| Compound | Space group | Case | Functional | Remark | Result |
|---|---|---|---|---|---|
| elementary step SiI3N(CH3)2(ad) → N(CH3)2(ad) + SiI3(ad) on TiSi(210) terminated by Si atoms (axis order b < c < a) | - | - | harmonic transition-state theory on rev-vdW-DF2 | this method missed its lab check on barriers; only an estimate, as no saddle converged; further bonds break past the saddle | log10 of the forward rate constant in s⁻¹ (200 °C) 6.6; log10 of the forward rate constant in s⁻¹ (300 °C) 7.7; log10 of the forward rate constant in s⁻¹ (400 °C) 8.4; log10 of the reaction probability per collision from the gas (300 °C) -0.1 |
| 3C-SiC | - | complex of B at the Si position and B at the Si position, lowest-energy structure taken separately for each charge | DD-r2SCAN | not checked against measurements | transition level above valence band (0/-1) 1.07 eV; pressure coefficient of the transition level's height above the valence band (0/-1) -2 meV/GPa; pressure coefficient of the transition level's depth below the conduction band (0/-1) 0 meV/GPa |
| gas-phase reaction RhF4 → RhF3 + F | - | - | ωB97M-V//PBE0-D3(BJ) | not checked against measurements; unsure, as CCSD(T) disagrees | reaction enthalpy at 298 K 251.4 kJ/mol |
| OH-terminated amorphous HfO2 (6.7 OH nm⁻²) | - | reaction [C2H5S]* + Hf(NMe2)4 → NMe2* + [C2H5S]Hf(NMe2)3 (Hf(NMe2)4 = tetrakis(dimethylamido)hafnium) at a full inhibitor layer of ethanethiol (bound by EtSH + OH* → C2H5S* + H2O; 3.3 per nm²), 1.19 nm² supercell | optB88-vdW//r2SCAN+rVV10 | not checked against measurements; one patch of a glass that a learned potential made | reaction energy (from the separated reactants to the separated products) 0.19 eV |
| (111) face of silicon capped with hydrogen atoms | - | reaction SiH4(g) + H* → SiH3* + H2(g) (exchange with a surface group; the molecule's Si atom gives one of its own H atoms to the leaving group, and takes the surface's) at a surface Si atom, 1.15 nm² surface cell | HSE06-D3(BJ)//r2SCAN+rVV10 | not checked against measurements | activation barrier (from the adsorbed state) 2.41 eV; transition-state energy (relative to the separated reactants) 2.20 eV; reverse barrier (from the adsorbed products) 2.55 eV; overall barrier (largest rise from any state to a later one, desorption included) 2.41 eV |
| amorphous SiO2 slab with 4.1 Si-bound CH3 groups per nm² of surface | - | etch step (*O)3Si(CH3) + H2O(g) → (*O)2Si(CH3)(OH) + *OH (H2O breaking the Si-O back bond), initial coordination shell of the reacting Si: 3 O at 1.62, 1.64 and 1.67 Å plus 1 C at 1.85 Å, scissile bond 1.62 Å, supercell area 1.45 nm² | rev-vdW-DF2//r2SCAN+rVV10 | not checked against measurements; may include the release of crowding strain; one patch of a glass that a learned potential made; one site of one small amorphous model | reaction energy (from the separated reactants to the product) 0.27 eV |
| the reaction MoCl5* + H* → MoCl4* + HCl* on Mo(321) precovered with 10.8 H per nm² | - | 1.11 nm² cell | harmonic transition-state theory on rev-vdW-DF2 | this method missed its lab check on clean surfaces' barriers; the layer rearranges into a higher form than its reference, and a lower one may exist; it may split as it lands; only an estimate, as no saddle converged; may be too fast, as any rise to the separated fragments isn't counted | log10 of the forward rate constant in s⁻¹ (200 °C, per site at unit coverages) -1.9; log10 of the forward rate constant in s⁻¹ (300 °C, per site at unit coverages) 1.2; log10 of the forward rate constant in s⁻¹ (400 °C, per site at unit coverages) 3.3 |
| Al1 Ir1 | Pm-3m | randomly distributed O interstitials, concentration of 6.1 per 100 host sites, no thermal vibrations, isotropic average | r2SCAN + Kubo-Greenwood on PBEsol geometries | not checked against measurements; spin-orbit coupling, which is left out, would probably raise it; a cell changed shape, which a film might not allow; not fully relaxed | residual resistivity 159 μΩ cm; residual resistivity per defect concentration 26 μΩ cm per % of sites |
| the gas-phase dissociative ionization e⁻ + SiMe(NMe2)3 → Si(NMe2)3⁺ + CH3 + 2 e⁻ | - | - | B2GP-PLYP-D3(BJ)//ωB97X-D3(BJ) | not checked against measurements | thermochemical threshold energy at 0 K 8.66 eV |
| a-Si3N4 with 4.3 NH2/nm² and 4.3 NH/nm² | - | reaction [C5H7O2]* + Ru(EtCp)(NC4H4) → EtCp* + [C5H7O2]Ru(NC4H4) (Ru(EtCp)(NC4H4) = (ethylcyclopentadienyl)(pyrrolyl)ruthenium) at a full inhibitor layer of acetylacetone (enol) (bound by Hacac + NH2* → C5H7O2* + NH3; 3.4 per nm²), 1.16 nm² supercell | optB88-vdW//r2SCAN+rVV10 | not checked against measurements; from a constrained structure, not a true saddle; its edge-sharing tetrahedra may be unusually reactive; one patch of a glass that a learned potential made; the slab has a lower form | transition-state energy (relative to the separated reactants) 6.31 eV; activation barrier (from the adsorbed state) 7.21 eV |
| the reaction SiBr3I* → SiBr2I* + Br* on Si-terminated tetragonal MoSi2(112) | - | - | rev-vdW-DF2 | - | Si-Br distance in the transition state (breaking bond) 3.36 Å; magnitude of the transition state's imaginary frequency (rigid slab) 21 cm-1; net Bader charge on the adsorbate in the transition state -1.07 e; zero-point correction to the forward barrier 0.00 eV |
| gas-phase ion-pair formation e⁻ + GeMe3(O2CH) → GeMe2(O2CH)⁺ + CH3⁻ + e⁻ | - | - | ωB97M-V//ωB97X-D3(BJ) | not checked against measurements | thermochemical threshold energy at 0 K 9.45 eV |
| the reaction TiF4* → TiF3* + F* on N/Ti-terminated TiN(100) | - | - | optB88-vdW//rev-vdW-DF2 | the same calculation in rev-vdW-DF2 missed its lab check | activation barrier from the adsorbed reactant 1.98 eV; energy of the transition state relative to the gas-phase reactant -1.27 eV |
| 3-layer stack of GaS in AbbA BccB CbbC stacking | - | bottom-up stacking notation, uppercase anions | optB86b-vdW | not checked against measurements | valence band maximum relative to the vacuum above -5.980 eV; conduction band minimum relative to the vacuum above -4.076 eV |
| gaseous MoOCl(OMe) | - | name: chloro(methoxo)oxomolybdenum | r2SCAN-D4//ωB97X-D3(BJ) | the singlet is spin-contaminated, so the true gap may differ much | electronic energy of the singlet relative to the triplet 0.15 eV |
| monoclinic (P21/c) ZrO2 with Ti on 6.25% of the cation sites | - | clamped to the polar phase's (001) plane at +2% biaxial strain, in its own lowest orientation, one quasi-random Zr30Ti2O64 cell | DFT-PBEsol | not checked against measurements | energy relative to the polar Pca21 film -80.7 meV per formula unit |
| low-density amorphous InGaZnO4 (5.24 g/cm³) | - | O vacancy (charge +1; the missing O was bonded to 2 Ga and 2 Zn; nearest metals Ga at 1.7 Å, Ga at 1.9 Å, Zn at 2.5 Å, Zn at 3.3 Å and Zn at 3.7 Å) | LAK on r2SCAN geometries | not checked against measurements; a learned potential made the glass; this form is never the stable one in HSE06 | standard deviation of the whole ESR pattern from In, Ga and H hyperfine splittings 49.3 mT; standard deviation of the whole ESR pattern from In, Ga and H hyperfine splittings (without the nucleus that adds most) 28.3 mT; participation ratio of the spin (as a share of a cell of about 170 atoms) 0.051 |
| ordered InAs0.25P0.75 | P-43m | Si interstitial, ordered phase of the alloy | r2SCAN+rVV10 | this charge state isn't settled | distance from the Si atom to its nearest neighbour, P (charge 0) 2.26 Å |
| interstitial H in non-crystalline In-Ga oxide of metal ratio In:Ga = 3:1 | - | -1 charge, hydroxyl H on an O linked to In at 2.15, 2.19 Å, next O at 1.83 Å from H | DFT-r2SCAN | a learned potential made the glass; this method's wavenumbers just missed their lab check | harmonic O-H stretch wavenumber 3388 cm-1; O-H bond length 0.982 Å; Bader charge of H 0.60 e |
| C2H4* → 2 CH2* on Ru(0001) | - | - | harmonic transition-state theory on optB88-vdW//rev-vdW-DF2 | the same calculation in rev-vdW-DF2 missed its lab check on barriers | log10 of the forward rate constant in s⁻¹ (200 °C) 3.3; log10 of the forward rate constant in s⁻¹ (300 °C) 5.1; log10 of the forward rate constant in s⁻¹ (400 °C) 6.3; log10 of the backward rate constant in s⁻¹ (300 °C, per site at unit coverages) 3.3; log10 of the reaction probability per collision from the gas (300 °C) -0.7 |
| gaseous Zr(OMe)2 | - | name: dimethoxozirconium | ωB97M-V without VV10//ωB97X-D3(BJ) | a ground state's spin is unsure; spin-contaminated | dipole moment 1.64 D |
| wurtzite AlN with Sc on 8.33% of the cation sites | - | (0001) film at -1% biaxial strain, one quasi-random Al44Sc4N48 cell, single domain | DFT-r2SCAN | not checked against measurements | elastic constant C11 394 GPa; elastic constant C12 154 GPa; elastic constant C13 118 GPa; elastic constant C33 358 GPa; elastic constant C44 112 GPa |
| aqueous conversion of [Sr(C6H4O2)(H2O)6] (distorted dodecahedral, singlet, ligand bound by 2 phenolic O) to [Sr(C6H4O2)(H2O)7] (capped square antiprismatic, singlet, ligand bound by 2 phenolic O) | - | balanced by liquid water; ligand, in any protonation state: catecholate | PBE0-D3(BJ)/SMD//B3LYP-D4 with no outer waters | not checked against measurements | standard Gibbs energy change at 25 °C 5.3 kJ/mol |
| reaction of the silicon oxynitride model cluster Si(OSiH3)2(OH)-NHSiH3 with aqueous HF2⁻ to break the Si–N bond | - | associative attack at 1 molar etchant, with 3 more water molecules included explicitly | LC-ωPBE-D3(BJ)/SMD//B3LYP-D4 | this method missed its lab check | Gibbs energy of the reactant complex relative to the separated reactants (25 °C) 21.5 kJ/mol; Gibbs energy of the first transition state relative to the separated reactants (Si-F forms, 25 °C) 64.2 kJ/mol; Gibbs energy of the intermediate relative to the separated reactants (adduct, 25 °C) 13.2 kJ/mol; Gibbs energy of the second transition state relative to the separated reactants (Si-N breaks, 25 °C) 20.1 kJ/mol; Gibbs energy of the product complex relative to the separated reactants (25 °C) -5.9 kJ/mol |